Relaxed structures from a DFT study of a Si vacancy near the interface of SiO2 on 4H-SiC(11-20)

They can include metastable forms and reference structures, such as a clean host or a free molecule. Learned potentials proposed many of the starting structures, and made any amorphous part.

A periodic cell (C80H4O57Si105, charge -2), relaxed in r2SCAN:
246
Lattice="10.6618 0 0 0 10.0772 0 0.455 0.5969 26.1351" pbc="T T T"
C 8.092 2.125 0.518
Si 2.794 0.165 0.623
C 2.811 2.089 0.581
C 6.407 9.53 0.614
Si 8.108 0.221 0.716
Si 4.559 5.199 0.72
C 4.54 7.089 0.653
C 10.038 7.233 0.736
Si 6.333 7.634 0.662
Si 1.006 2.645 0.772
Si 6.317 2.735 0.769
C 0.92 4.542 0.773
C 6.325 4.608 0.806
Si 9.907 5.362 0.787
C 1.074 9.525 0.754
Si 1.163 7.68 0.889
Si 9.008 2.741 2.146
Si 0.115 0.182 2.23
Si 5.437 0.162 2.166
Si 3.684 2.68 2.19
C 3.671 4.564 2.232
C 7.258 7.119 2.212
Si 9.035 7.782 2.238
C 3.663 9.628 2.19
C 9.003 9.67 2.225
C 5.449 2.05 2.251
C 0.107 2.066 2.258
C 9.014 4.633 2.264
Si 1.898 5.173 2.292
Si 7.235 5.235 2.308
Si 3.708 7.723 2.254
C 1.971 7.044 2.366
C 2.781 2.071 3.735
C 8.12 2.1 3.717
C 6.345 9.628 3.717
Si 2.79 0.178 3.755
Si 8.116 0.207 3.766
Si 0.999 2.692 3.803
Si 6.337 2.695 3.789
C 1.003 4.573 3.813
C 6.335 4.585 3.798
Si 4.564 5.21 3.787
Si 9.896 5.224 3.815
C 4.6 7.111 3.768
C 9.904 7.127 3.778
Si 1.025 7.73 3.83
Si 6.368 7.744 3.768
C 1.016 9.62 3.761
Si 0.12 0.181 5.319
Si 5.454 0.181 5.294
C 0.114 2.071 5.323
C 5.451 2.073 5.31
Si 3.672 2.696 5.303
Si 9.001 2.708 5.308
C 3.672 4.585 5.31
C 9.003 4.594 5.327
Si 1.897 5.213 5.349
Si 7.226 5.219 5.338
C 1.91 7.11 5.343
C 7.243 7.117 5.296
Si 3.689 7.734 5.318
Si 9.011 7.746 5.325
C 3.677 9.624 5.287
C 9.001 9.638 5.297
Si 2.787 0.18 6.847
C 2.78 2.073 6.83
C 8.114 2.082 6.841
C 6.346 4.593 6.845
C 4.576 7.11 6.835
C 9.901 7.12 6.849
Si 6.352 7.736 6.849
C 1.008 9.628 6.848
C 6.342 9.626 6.823
Si 8.116 0.188 6.855
Si 1.002 2.701 6.877
Si 6.334 2.709 6.872
C 0.996 4.588 6.864
Si 4.57 5.211 6.868
Si 9.885 5.221 6.882
Si 1.016 7.738 6.879
C 5.445 2.069 8.388
C 10.776 2.079 8.411
Si 3.675 2.704 8.386
Si 8.996 2.714 8.413
C 3.649 4.587 8.374
C 9.004 4.595 8.404
Si 1.897 5.216 8.408
Si 7.216 5.22 8.445
C 1.91 7.114 8.391
C 7.243 7.116 8.361
Si 3.688 7.732 8.384
Si 9.011 7.74 8.402
C 3.674 9.621 8.37
C 9.005 9.633 8.383
Si 5.45 10.263 8.383
Si 10.78 10.263 8.406
C 6.256 4.559 9.82
C 2.78 2.064 9.908
C 8.107 2.087 9.939
C 1.026 4.592 9.94
Si 4.592 5.204 9.93
C 4.58 7.105 9.889
C 9.93 7.119 9.912
Si 1.028 7.735 9.938
Si 6.371 7.71 9.919
C 1.013 9.629 9.933
C 6.333 9.63 9.903
Si 2.789 10.25 9.925
Si 8.11 10.265 9.938
Si 1.005 2.709 9.969
Si 6.333 2.749 9.967
Si 9.885 5.226 9.964
Si 3.674 2.682 11.446
C 7.305 7.261 11.398
Si 3.71 7.703 11.427
C 5.437 2.056 11.486
C 10.771 2.089 11.524
Si 8.973 2.747 11.49
C 3.688 4.557 11.461
C 9.18 4.565 11.498
Si 1.93 5.205 11.493
C 1.929 7.104 11.461
Si 9.045 7.721 11.457
C 3.677 9.597 11.455
C 9.024 9.636 11.457
Si 5.446 10.249 11.457
Si 10.783 10.272 11.485
C 2.74 2.029 12.932
C 4.659 7.013 12.887
Si 6.405 7.695 12.918
C 8.08 2.032 13.012
Si 4.636 5.126 12.991
Si 9.952 5.23 12.981
C 9.966 7.115 13.011
Si 1.073 7.739 13.014
C 1.006 9.618 13.019
C 6.307 9.615 12.994
Si 2.773 10.228 12.994
Si 8.086 10.22 12.987
Si 1.022 2.734 13.073
Si 6.319 2.673 13.055
C 1.105 4.626 13.085
C 6.297 4.451 13.209
Si 8.969 2.73 14.445
Si 3.869 7.652 14.383
Si 3.573 2.591 14.46
C 9.055 4.6 14.503
Si 7.286 5.258 14.484
C 7.27 7.13 14.486
C 2.082 7.197 14.537
Si 9.02 7.687 14.521
C 3.732 9.495 14.476
C 8.989 9.545 14.474
Si 10.696 10.212 14.515
C 5.343 1.986 14.601
C 10.718 2.03 14.595
C 3.724 4.494 14.611
Si 2.004 5.314 14.62
Si 5.458 10.191 14.591
H 8.492 9.925 15.373
H 2.862 2.09 15.655
O 4.757 7.236 15.736
O 6.205 9.42 15.848
O 3.069 9.471 15.809
O 5.53 2.704 15.872
O 0.967 5.069 15.861
O 6.483 5.06 15.942
Si 10.016 5.311 15.921
O 9.698 6.923 15.869
Si 6.305 7.769 15.947
Si 1.793 8.403 15.941
O 0.568 9.464 15.876
O 8.452 2.333 15.981
O 0.342 2.424 16.011
Si 5.046 4.298 15.956
Si 9.684 2.811 16.939
O 9.614 4.425 17.248
O 1.668 7.615 17.349
O 4.38 4.598 17.411
O 6.937 7.468 17.436
O 9.672 2.065 18.35
Si 1.734 7.79 18.937
Si 7.167 8.113 18.9
Si 4.568 4.276 18.958
O 8.61 8.87 18.98
O 3.311 8.027 19.238
O 5.867 9.058 19.158
O 4.017 2.811 19.296
O 6.128 4.32 19.37
O 0.639 8.915 19.369
O 3.713 10.427 19.628
O 1.403 6.468 19.83
Si 9.316 2.112 19.911
O 3.759 5.312 19.885
Si 4.415 9.019 19.854
Si 9.838 9.209 20
Si 3.308 1.746 20.241
O 1.715 1.99 20.249
O 7.766 2.443 20.187
O 7.199 7.086 20.151
O 9.693 0.661 20.475
O 10.171 3.206 20.739
Si 6.877 3.696 20.657
Si 2.478 5.701 20.776
Si 0.996 2.98 21.304
O 7.745 4.865 21.341
O 1.759 4.399 21.396
O 9.727 8.402 21.391
O 4.605 8.651 21.42
Si 7.178 6.352 21.588
O 3.718 1.785 21.803
O 5.806 3.257 21.766
O 3.025 6.608 22.011
O 5.661 6.357 22.171
Si 4.412 7.368 22.384
Si 4.997 2.215 22.672
O 8.11 7.005 22.738
O 1.013 2.305 22.788
Si 8.986 8.358 22.817
O 5.9 0.93 22.985
O 7.988 9.586 23.125
Si 7.192 0.669 23.924
O 8.075 2.035 23.924
O 4.399 7.894 23.909
O 4.523 2.903 24.041
O 10.035 3.779 24.043
O 10.128 8.289 23.968
Si 0.853 3.14 24.163
O 2.218 4.03 24.335
O 7.589 4.57 24.429
Si 8.638 3.311 24.751
Si 3.629 3.673 25.128
Si 3.953 8.357 25.382
Si 10.292 8.988 25.412
O 6.468 10.478 25.375
O 4.31 5.104 25.525
Si 7.757 5.803 25.504
O 7.437 7.427 25.458
O 0.955 9.966 25.524
O 3.86 9.998 25.476
O 9.136 10.122 25.521
O 0.752 2.461 25.632
H 6.009 2.896 25.734
O 9.369 5.661 25.676
O 2.461 7.754 25.698
H 1.902 5.536 26.04

A periodic cell (C80H4O57Si105, charge -2), relaxed in r2SCAN:
246
Lattice="10.6618 0 0 0 10.0772 0 0.455 0.5969 26.1351" pbc="T T T"
C 8.083 2.125 0.532
Si 2.784 0.163 0.626
C 2.803 2.09 0.589
C 6.398 9.528 0.627
Si 8.098 0.22 0.728
Si 4.55 5.2 0.74
C 4.529 7.088 0.662
Si 6.322 7.633 0.682
Si 0.998 2.646 0.78
Si 6.309 2.735 0.787
C 0.911 4.542 0.792
C 6.317 4.607 0.837
Si 9.898 5.362 0.808
C 10.024 7.233 0.75
C 1.062 9.524 0.759
Si 1.152 7.679 0.898
Si 0.104 0.182 2.238
Si 5.426 0.161 2.178
Si 3.674 2.68 2.202
Si 8.998 2.741 2.159
C 7.245 7.119 2.24
C 3.651 9.629 2.197
C 8.991 9.67 2.237
C 0.097 2.066 2.267
C 5.44 2.05 2.268
C 3.662 4.565 2.252
C 9.004 4.633 2.286
Si 1.887 5.174 2.31
Si 7.225 5.236 2.341
Si 3.695 7.724 2.263
Si 9.022 7.782 2.257
C 1.956 7.045 2.379
C 2.77 2.072 3.745
C 8.11 2.102 3.73
C 6.333 9.628 3.732
Si 2.777 0.18 3.762
Si 8.104 0.207 3.778
Si 0.988 2.693 3.813
Si 6.327 2.696 3.808
C 0.992 4.575 3.833
C 6.327 4.588 3.844
Si 4.553 5.212 3.81
Si 9.883 5.226 3.837
C 4.584 7.112 3.782
C 9.886 7.128 3.803
Si 1.008 7.731 3.844
Si 6.353 7.744 3.799
C 1.003 9.621 3.769
Si 0.106 0.181 5.327
Si 5.442 0.18 5.306
C 0.102 2.072 5.333
C 5.441 2.076 5.327
Si 3.661 2.697 5.313
Si 8.99 2.709 5.319
C 3.664 4.587 5.334
C 7.219 7.12 5.345
Si 3.671 7.737 5.328
C 3.664 9.627 5.293
C 8.987 9.639 5.309
C 8.993 4.596 5.354
Si 1.888 5.216 5.368
Si 7.216 5.226 5.393
C 1.889 7.112 5.361
Si 8.989 7.747 5.354
C 2.768 2.076 6.837
C 8.101 2.083 6.85
C 4.548 7.113 6.847
C 6.328 9.629 6.834
Si 2.771 0.181 6.851
Si 8.102 0.187 6.866
Si 0.993 2.7 6.885
Si 6.324 2.713 6.888
C 0.998 4.587 6.889
C 6.331 4.601 6.928
Si 4.554 5.22 6.894
Si 9.88 5.227 6.904
C 9.867 7.123 6.887
Si 0.981 7.739 6.894
Si 6.326 7.74 6.915
C 0.993 9.629 6.853
Si 5.437 0.203 8.378
C 5.43 2.094 8.394
C 10.765 2.077 8.413
Si 3.662 2.703 8.392
Si 8.989 2.709 8.415
C 3.675 4.585 8.419
C 8.993 4.595 8.414
Si 1.88 5.222 8.445
C 1.851 7.115 8.41
Si 3.639 7.732 8.381
C 3.661 9.624 8.366
C 8.994 9.632 8.388
Si 10.767 10.259 8.41
Si 7.222 5.237 8.514
C 7.207 7.127 8.466
Si 8.97 7.744 8.458
C 2.766 2.061 9.901
C 8.107 2.071 9.932
C 4.514 7.094 9.852
C 1.002 9.624 9.931
C 6.322 9.683 9.873
Si 2.78 10.242 9.92
Si 8.107 10.262 9.935
Si 0.992 2.705 9.97
Si 6.341 2.713 9.973
C 0.967 4.591 9.969
Si 4.619 5.218 9.966
Si 9.816 5.229 9.992
C 9.823 7.121 10.003
Si 0.967 7.731 9.974
Si 6.258 7.788 10.041
C 6.436 4.594 10.115
Si 3.669 2.675 11.431
C 3.683 4.547 11.445
Si 3.715 7.693 11.41
C 3.688 9.592 11.432
C 9.041 9.672 11.447
Si 5.459 10.251 11.438
C 5.432 2.055 11.48
C 10.771 2.094 11.518
Si 8.975 2.708 11.479
C 8.83 4.586 11.471
C 7.232 4.926 11.495
Si 1.925 5.208 11.478
C 1.928 7.099 11.452
Si 10.789 10.274 11.476
Si 8.972 7.781 11.637
Si 6.671 7.652 12.487
C 6.472 4.531 12.845
C 4.765 6.998 12.786
C 2.741 2.014 12.903
Si 4.679 5.147 12.928
Si 9.918 5.23 12.943
C 6.368 9.592 12.903
C 8.098 2.028 13.006
Si 6.348 2.669 13.021
C 1.072 4.604 13.028
Si 1.113 7.728 13.012
C 1.024 9.61 13
Si 2.792 10.211 12.97
Si 8.107 10.217 12.975
Si 1.028 2.716 13.059
C 10.036 7.1 13.055
Si 3.979 7.631 14.291
Si 3.599 2.559 14.412
Si 8.99 2.718 14.433
Si 7.322 5.285 14.364
C 7.319 7.112 14.377
C 3.784 9.475 14.424
C 5.375 1.982 14.544
C 3.775 4.463 14.535
C 9.069 4.587 14.468
C 2.176 7.179 14.489
Si 9.047 7.674 14.523
C 9.019 9.539 14.468
Si 5.516 10.154 14.494
Si 10.728 10.191 14.505
C 10.736 2.013 14.587
Si 2.03 5.309 14.555
H 8.523 9.925 15.365
H 2.883 2.073 15.609
O 6.474 4.926 15.729
O 4.824 7.21 15.666
O 0.997 5.056 15.798
Si 6.368 7.758 15.834
O 0.641 9.429 15.839
O 3.15 9.447 15.767
O 6.258 9.411 15.769
O 5.458 2.629 15.882
Si 5.027 4.241 15.919
Si 10.043 5.308 15.887
O 9.722 6.913 15.883
Si 1.88 8.378 15.9
O 8.467 2.337 15.969
O 0.361 2.408 16.003
Si 9.704 2.808 16.924
O 9.652 4.423 17.215
O 1.732 7.597 17.315
O 4.44 4.611 17.383
O 6.974 7.445 17.351
O 9.676 2.073 18.34
Si 7.176 8.064 18.832
Si 4.584 4.298 18.94
Si 1.735 7.787 18.902
O 8.604 8.847 18.955
O 5.871 8.992 19.107
O 3.936 2.881 19.294
O 3.284 8.089 19.253
O 0.616 8.889 19.32
O 6.141 4.276 19.361
O 3.842 10.483 19.609
O 3.814 5.388 19.84
O 1.421 6.456 19.792
Si 4.441 9.029 19.84
Si 9.332 2.106 19.903
Si 9.828 9.193 19.972
O 7.211 7.035 20.091
Si 3.323 1.755 20.237
O 7.786 2.432 20.205
O 1.718 1.918 20.265
O 9.698 0.647 20.446
O 10.2 3.198 20.724
Si 6.888 3.681 20.663
Si 2.511 5.705 20.735
Si 1.025 2.964 21.288
O 1.827 4.367 21.325
O 7.747 4.859 21.342
O 9.731 8.409 21.381
O 4.622 8.662 21.409
Si 7.18 6.352 21.554
O 3.72 1.801 21.803
O 5.815 3.252 21.772
O 3.031 6.611 21.986
O 5.664 6.367 22.145
Si 4.415 7.376 22.369
Si 4.995 2.22 22.68
O 8.1 7.019 22.707
O 1.023 2.33 22.789
Si 8.982 8.366 22.805
O 5.89 0.931 23.002
O 7.987 9.595 23.125
Si 7.186 0.668 23.934
O 8.063 2.038 23.94
O 4.384 7.889 23.902
O 4.516 2.914 24.045
O 10.112 8.287 23.971
O 10.024 3.78 24.051
Si 0.848 3.154 24.168
O 2.211 4.047 24.346
O 7.577 4.573 24.451
Si 8.629 3.314 24.766
Si 3.622 3.679 25.137
Si 3.944 8.352 25.381
Si 10.277 8.983 25.418
O 6.461 10.47 25.386
O 4.306 5.105 25.543
Si 7.749 5.8 25.532
O 7.433 7.424 25.48
O 0.942 9.962 25.531
O 3.849 9.993 25.48
O 9.124 10.121 25.532
O 0.749 2.466 25.634
O 9.361 5.653 25.698
O 2.451 7.752 25.707
H 5.999 2.899 25.752
H 1.891 5.54 26.059

A periodic cell (C80H4O57Si105, charge +1, net moment 1 μB), relaxed in r2SCAN:
246
Lattice="10.6618 0 0 0 10.0772 0 0.455 0.5969 26.1351" pbc="T T T"
C 8.11 2.128 0.518
Si 2.81 0.172 0.615
C 2.83 2.093 0.587
C 6.426 9.534 0.61
Si 8.127 0.226 0.704
Si 4.579 5.203 0.714
C 4.558 7.093 0.654
C 10.056 7.236 0.733
Si 6.35 7.639 0.654
C 1.092 9.529 0.749
Si 1.027 2.65 0.768
Si 6.338 2.739 0.766
C 0.942 4.546 0.775
C 6.345 4.611 0.813
Si 9.929 5.368 0.775
Si 1.181 7.685 0.88
Si 9.029 2.745 2.129
Si 0.133 0.188 2.217
Si 5.455 0.167 2.156
Si 3.706 2.685 2.183
C 3.694 4.569 2.241
C 7.277 7.124 2.216
Si 3.726 7.729 2.243
Si 9.054 7.787 2.223
C 3.682 9.633 2.193
C 9.021 9.674 2.223
C 0.128 2.072 2.263
C 5.47 2.055 2.26
C 9.036 4.636 2.263
Si 1.921 5.179 2.283
Si 7.258 5.24 2.302
C 1.99 7.05 2.367
Si 2.809 0.184 3.743
Si 8.135 0.212 3.75
C 2.804 2.076 3.744
C 8.143 2.105 3.718
C 6.364 9.634 3.724
Si 1.022 2.697 3.791
Si 6.361 2.699 3.782
C 1.028 4.579 3.818
C 6.361 4.589 3.816
Si 4.589 5.216 3.78
Si 9.921 5.23 3.796
C 4.62 7.116 3.773
C 9.924 7.131 3.777
Si 1.045 7.736 3.815
Si 6.387 7.749 3.755
C 1.036 9.626 3.761
Si 0.143 0.185 5.302
Si 5.471 0.186 5.28
C 0.139 2.076 5.328
C 5.473 2.078 5.324
Si 3.695 2.7 5.293
Si 9.027 2.71 5.284
C 3.702 4.59 5.326
C 9.034 4.597 5.327
Si 1.929 5.219 5.334
Si 7.257 5.227 5.334
C 1.933 7.115 5.345
C 7.263 7.123 5.305
Si 3.709 7.74 5.302
Si 9.034 7.751 5.305
C 3.697 9.63 5.293
C 9.022 9.642 5.297
Si 2.809 0.184 6.834
Si 8.134 0.191 6.83
C 2.81 2.08 6.844
C 8.132 2.083 6.834
Si 9.932 5.226 6.847
C 4.596 7.116 6.844
C 9.928 7.122 6.846
Si 6.368 7.749 6.829
C 6.356 9.639 6.836
Si 1.03 2.701 6.86
Si 6.358 2.705 6.861
C 1.049 4.59 6.879
C 6.367 4.592 6.88
Si 4.596 5.222 6.861
Si 1.042 7.742 6.861
C 1.03 9.631 6.851
C 5.476 2.104 8.431
C 10.789 2.077 8.404
Si 3.691 2.7 8.388
Si 9.017 2.703 8.371
C 3.736 4.588 8.43
C 9.039 4.59 8.374
Si 1.942 5.221 8.412
Si 7.277 5.235 8.392
C 1.934 7.117 8.401
C 7.265 7.122 8.36
Si 3.707 7.737 8.372
Si 9.036 7.75 8.369
C 3.694 9.628 8.383
C 9.018 9.636 8.377
Si 5.47 10.267 8.384
Si 10.794 10.262 8.382
C 2.772 2.055 9.91
C 8.113 2.071 9.916
Si 0.995 2.695 9.948
C 1.031 4.581 9.95
Si 9.913 5.233 9.892
C 4.601 7.106 9.906
C 9.94 7.119 9.903
Si 1.042 7.741 9.924
Si 6.38 7.714 9.89
C 1.006 9.633 9.938
C 6.351 9.612 9.928
Si 2.786 10.239 9.915
Si 8.118 10.255 9.907
Si 6.374 2.744 9.978
Si 4.65 5.225 9.972
C 6.499 4.678 10.067
C 7.465 5.367 11.11
Si 3.638 2.657 11.436
Si 8.927 2.749 11.442
C 8.855 4.679 11.385
C 7.324 6.918 11.363
Si 3.71 7.684 11.43
Si 9.051 7.72 11.431
C 5.424 2.078 11.506
C 10.709 2.11 11.513
C 3.711 4.534 11.482
Si 1.919 5.206 11.482
C 1.93 7.096 11.463
C 3.675 9.584 11.464
C 8.977 9.616 11.454
Si 5.438 10.231 11.455
Si 10.751 10.266 11.469
C 2.692 2.011 12.913
Si 9.866 5.246 12.919
C 4.668 6.935 12.912
Si 6.396 7.626 12.902
C 8.002 2.087 12.991
C 1.015 4.61 13.026
C 9.934 7.115 12.995
Si 1.06 7.732 13.005
C 0.97 9.609 13.005
C 6.298 9.554 12.966
Si 2.739 10.204 12.983
Si 8.046 10.217 12.975
Si 0.969 2.714 13.055
Si 6.225 2.675 13.098
Si 4.57 5.051 13.057
Si 8.926 2.704 14.439
C 8.971 4.584 14.437
Si 3.847 7.616 14.402
Si 3.487 2.529 14.464
C 7.233 7.106 14.491
C 2.054 7.17 14.526
Si 9.002 7.69 14.511
C 3.699 9.466 14.464
C 8.948 9.55 14.466
Si 10.672 10.196 14.511
C 5.282 1.985 14.616
C 10.67 2.019 14.585
C 3.66 4.432 14.624
Si 1.927 5.301 14.586
Si 7.275 5.281 14.567
Si 5.427 10.151 14.567
H 8.466 9.921 15.378
H 2.773 2.011 15.645
O 4.738 7.203 15.745
O 6.366 4.898 15.833
O 0.89 5.018 15.805
O 9.665 6.91 15.839
O 3.056 9.419 15.796
O 6.18 9.414 15.829
O 5.371 2.604 15.943
Si 9.958 5.301 15.91
O 0.546 9.435 15.851
O 8.384 2.328 15.953
O 10.933 2.409 15.997
Si 4.902 4.202 16.035
Si 6.262 7.775 15.99
Si 1.764 8.367 15.965
Si 9.614 2.782 16.948
O 9.514 4.41 17.192
O 1.628 7.559 17.342
O 6.939 7.421 17.417
O 4.322 4.601 17.462
O 9.618 2.057 18.348
Si 1.711 7.77 18.948
Si 7.156 8.072 18.918
Si 4.535 4.275 19.033
O 8.596 8.828 18.956
O 5.843 9.002 19.106
O 3.284 8.049 19.184
O 3.937 2.831 19.327
O 0.607 8.895 19.33
O 6.112 4.287 19.357
O 3.758 10.438 19.611
O 1.395 6.455 19.845
Si 4.402 9.004 19.84
Si 9.289 2.088 19.933
O 3.765 5.357 19.92
Si 9.815 9.175 19.995
O 7.741 2.422 20.188
O 7.185 7.043 20.151
Si 3.286 1.717 20.271
O 1.688 1.925 20.27
O 9.664 0.628 20.454
O 10.162 3.179 20.733
Si 6.856 3.675 20.667
Si 2.461 5.692 20.814
Si 0.985 2.944 21.313
O 7.727 4.84 21.346
O 1.761 4.36 21.378
O 9.714 8.368 21.379
O 4.591 8.615 21.392
Si 7.166 6.327 21.608
O 5.761 3.242 21.747
O 3.699 1.748 21.828
O 3 6.601 22.046
O 5.646 6.337 22.176
Si 4.402 7.353 22.39
Si 4.987 2.191 22.68
O 8.102 6.991 22.744
O 1.006 2.288 22.8
Si 8.987 8.341 22.819
O 5.91 0.919 22.979
O 8 9.578 23.123
Si 7.203 0.663 23.917
O 8.083 2.032 23.922
O 4.417 7.904 23.904
O 10.047 3.782 24.047
O 10.139 8.279 23.961
O 4.539 2.891 24.052
Si 0.861 3.135 24.169
O 2.23 4.022 24.337
O 7.595 4.569 24.434
Si 8.648 3.311 24.74
Si 3.643 3.674 25.124
Si 3.97 8.363 25.375
Si 10.311 8.989 25.397
O 6.483 10.478 25.376
O 4.325 5.103 25.531
Si 7.775 5.805 25.5
O 7.457 7.43 25.461
O 0.977 9.965 25.522
O 3.881 10.003 25.478
O 9.157 10.124 25.518
O 0.763 2.462 25.643
H 6.019 2.89 25.743
O 9.385 5.662 25.676
O 2.483 7.753 25.701
H 1.925 5.539 26.04

A periodic cell (C80H4O57Si105, charge +1, net moment 1 μB), relaxed in r2SCAN:
246
Lattice="10.6618 0 0 0 10.0772 0 0.455 0.5969 26.1351" pbc="T T T"
C 8.094 2.111 0.522
Si 2.796 0.154 0.615
C 2.816 2.075 0.58
C 6.41 9.516 0.611
Si 8.11 0.21 0.709
Si 4.562 5.187 0.713
C 4.543 7.075 0.659
C 10.041 7.219 0.743
Si 6.333 7.621 0.657
Si 1.011 2.63 0.76
Si 6.321 2.721 0.76
C 0.922 4.527 0.778
C 6.326 4.593 0.812
Si 9.911 5.35 0.781
C 1.078 9.511 0.756
Si 1.166 7.666 0.884
Si 9.011 2.726 2.129
Si 5.439 0.145 2.155
Si 0.116 0.169 2.22
Si 3.687 2.664 2.175
C 3.673 4.548 2.236
C 7.26 7.104 2.223
Si 3.709 7.709 2.244
Si 9.037 7.768 2.23
C 3.666 9.613 2.195
C 9.004 9.655 2.23
C 5.452 2.034 2.254
C 0.11 2.052 2.259
C 9.015 4.617 2.27
Si 1.9 5.159 2.283
Si 7.238 5.22 2.3
C 1.972 7.029 2.373
Si 2.791 0.162 3.741
C 2.782 2.054 3.736
C 8.123 2.084 3.722
C 6.349 9.609 3.727
Si 8.119 0.19 3.755
Si 1.001 2.675 3.787
Si 6.34 2.674 3.772
C 1.002 4.557 3.819
C 6.334 4.565 3.812
Si 4.562 5.194 3.771
Si 9.898 5.21 3.803
C 4.601 7.093 3.775
C 9.904 7.111 3.789
Si 1.025 7.716 3.82
Si 6.369 7.726 3.76
C 1.018 9.605 3.766
Si 0.127 0.164 5.306
Si 5.455 0.154 5.28
C 5.45 2.047 5.31
C 0.117 2.055 5.327
Si 3.67 2.673 5.282
Si 9.006 2.687 5.287
C 3.666 4.564 5.309
C 9.003 4.575 5.341
Si 1.892 5.2 5.335
Si 7.232 5.204 5.323
C 7.244 7.096 5.318
Si 3.688 7.718 5.3
Si 9.016 7.732 5.317
C 3.68 9.605 5.294
C 9.006 9.621 5.305
C 1.911 7.095 5.352
Si 2.793 0.157 6.834
Si 8.124 0.166 6.842
C 2.78 2.052 6.83
C 8.116 2.063 6.842
Si 6.337 2.663 6.834
Si 4.55 5.198 6.83
C 4.577 7.089 6.84
Si 6.347 7.713 6.845
C 6.35 9.601 6.84
Si 1.001 2.681 6.861
C 0.998 4.572 6.884
C 6.322 4.554 6.858
Si 9.884 5.215 6.868
C 9.905 7.106 6.866
Si 1.025 7.727 6.871
C 1.014 9.614 6.857
C 5.442 2.045 8.379
C 10.777 2.071 8.414
Si 3.656 2.669 8.363
Si 9.005 2.688 8.386
C 3.667 4.559 8.37
C 8.979 4.574 8.432
Si 1.88 5.214 8.414
Si 7.217 5.191 8.351
C 1.923 7.106 8.408
C 7.245 7.068 8.401
Si 3.703 7.714 8.372
Si 9.03 7.729 8.403
C 3.687 9.604 8.387
C 9.005 9.624 8.393
Si 5.466 10.205 8.389
Si 10.79 10.252 8.396
C 2.782 2.071 9.906
C 8.1 2.11 9.935
Si 6.316 2.647 9.896
Si 4.561 5.184 9.873
C 4.623 7.065 9.901
C 9.932 7.129 9.935
Si 1.044 7.748 9.942
C 1.015 9.642 9.943
C 6.368 9.573 9.944
Si 8.123 10.248 9.936
Si 2.795 10.252 9.923
Si 0.999 2.707 9.96
C 0.993 4.596 9.969
Si 9.857 5.247 9.971
Si 6.406 7.647 9.969
Si 3.677 2.694 11.43
C 3.755 4.573 11.439
Si 3.735 7.727 11.438
C 5.468 2.114 11.469
C 10.75 2.136 11.521
Si 8.968 2.77 11.492
C 8.889 4.699 11.527
Si 1.951 5.239 11.474
C 7.354 6.934 11.53
C 1.958 7.128 11.464
Si 9.082 7.739 11.494
C 3.703 9.624 11.453
C 9.01 9.636 11.468
Si 5.471 10.258 11.46
Si 10.783 10.292 11.487
C 7.51 5.387 11.829
C 2.755 2.065 12.906
C 6.551 4.702 12.89
C 4.69 7.079 12.901
C 8.113 2.08 13.014
Si 6.399 2.781 13.006
C 1.125 4.653 13.048
Si 4.702 5.213 12.959
Si 9.984 5.278 13.004
C 10 7.154 13.031
Si 6.434 7.747 12.983
Si 1.111 7.782 13.026
C 6.342 9.649 12.984
C 1.023 9.659 13.012
Si 2.789 10.264 12.996
Si 8.112 10.259 13.008
Si 1.036 2.759 13.071
Si 3.611 2.643 14.417
Si 3.899 7.722 14.408
C 5.403 2.105 14.529
Si 9.01 2.77 14.467
C 3.808 4.541 14.546
C 9.096 4.648 14.506
Si 7.359 5.353 14.5
C 2.12 7.248 14.535
C 7.308 7.206 14.536
C 3.757 9.568 14.486
C 9.022 9.6 14.487
Si 10.732 10.256 14.528
C 10.754 2.072 14.6
Si 2.055 5.368 14.592
Si 9.068 7.745 14.562
Si 5.488 10.269 14.574
H 8.535 9.982 15.393
H 2.912 2.141 15.615
O 4.8 7.302 15.737
O 6.482 5.005 15.827
O 1.032 5.081 15.823
O 3.101 9.515 15.812
O 6.231 9.519 15.835
O 5.489 2.71 15.866
Si 10.085 5.345 15.941
O 9.762 6.956 15.871
O 0.601 9.499 15.871
O 8.484 2.382 15.984
O 0.374 2.461 16.005
Si 5.029 4.309 15.985
Si 6.329 7.871 15.995
Si 1.825 8.441 15.978
Si 9.723 2.833 16.968
O 9.671 4.456 17.242
O 4.39 4.641 17.413
O 6.965 7.518 17.441
O 1.694 7.63 17.352
O 9.704 2.078 18.356
Si 7.183 8.144 18.939
Si 4.563 4.282 18.978
Si 1.751 7.799 18.96
O 8.627 8.891 18.984
O 3.989 2.817 19.247
O 3.33 8.034 19.231
O 5.873 9.074 19.158
O 6.129 4.307 19.35
O 0.649 8.922 19.36
O 3.716 10.436 19.615
O 1.412 6.468 19.826
Si 9.33 2.118 19.929
O 3.761 5.322 19.889
Si 4.421 9.034 19.867
Si 9.855 9.216 20.015
Si 3.301 1.755 20.224
O 1.709 2 20.235
O 7.775 2.444 20.154
O 7.211 7.09 20.155
O 9.714 0.669 20.482
Si 6.885 3.69 20.645
O 10.174 3.221 20.746
Si 2.478 5.704 20.791
Si 1.002 2.983 21.307
O 7.751 4.862 21.322
O 1.767 4.4 21.405
O 9.734 8.399 21.394
O 4.614 8.658 21.426
Si 7.185 6.344 21.592
O 3.72 1.805 21.782
O 5.82 3.245 21.753
O 3.027 6.619 22.014
O 5.665 6.353 22.162
Si 4.421 7.368 22.383
Si 5 2.21 22.659
O 8.12 6.988 22.744
O 1.019 2.296 22.785
Si 8.991 8.344 22.82
O 5.89 0.918 22.983
O 7.987 9.566 23.134
Si 7.182 0.652 23.915
O 8.07 2.015 23.93
O 4.416 7.88 23.914
O 4.531 2.898 24.033
O 10.035 3.766 24.047
O 10.133 8.269 23.972
Si 0.853 3.125 24.159
O 2.214 4.019 24.347
O 7.582 4.553 24.434
Si 8.637 3.295 24.737
Si 3.632 3.663 25.114
Si 3.957 8.344 25.375
Si 10.298 8.973 25.405
O 6.468 10.463 25.38
O 4.309 5.091 25.531
Si 7.76 5.789 25.498
O 7.442 7.413 25.467
O 0.967 9.945 25.53
O 3.865 9.983 25.481
O 9.148 10.108 25.53
O 0.751 2.442 25.634
H 6.003 2.874 25.736
O 9.368 5.644 25.683
O 2.47 7.734 25.707
H 1.903 5.522 26.043
